Computed values

Compound, Space group, Case, Method, Remark, Result
Ga2AlAs3, P3m1, "neutral As interstitial, 24-atom cell", DFT-LDA, "doubtful: the moment doesn't fit the electron count, so bands are partly filled on this k-mesh", total spin magnetic moment of the cell 0.527 μ_B; largest single-site spin moment (m_max) 0.116 μ_B
SnGeSi, P3m1, "V_Si (q = 0) (next to 3 Ge and 1 Sn), supercell of 24 atoms", GGA-PBEsol, -, DOS within ~0.4 eV of E_F 0.232 states/eV per atom
Pt2Pd6SiGe7, Cm, -, GGA-PBEsol, -, "DOS within ~0.4 eV of E_F 0.279 states/eV per atom; E_mix (ref. PtPd3Si4 and PtPd3Ge4, both Cmc21) 2.190 meV atom⁻¹"
wurtzite cadmium sulfide, P63mc, "Br_S, on 1 of 18 sublattice sites", PBE+D3(BJ), doubtful: it includes the strain energy of another functional's geometry, energy of substitution 0.79 eV
ordered HgS0.5Se0.5, P3m1, "(11-20) slab, 6.4 Å thick", PET-OMAD-S (machine-learned potential), -, surface formation energy 0.20 J/m²
Zr2HfSnTe8, P2/m, -, PET-OMAD-S (machine-learned potential), doubtful: it includes the strain energy of another functional's geometry, formation energy from the elements -0.65 eV per atom
Hf2TaW2C5, C2/m, -, r2SCAN+rVV10, doubtful: it includes the strain energy of another functional's geometry, formation energy from the elements -0.58 eV per atom
InGaNAs, P3m1, "(11-20) slab, 5.6 Å thick", GGA-PBEsol, -, calculated lowest direct bandgap 0.774 eV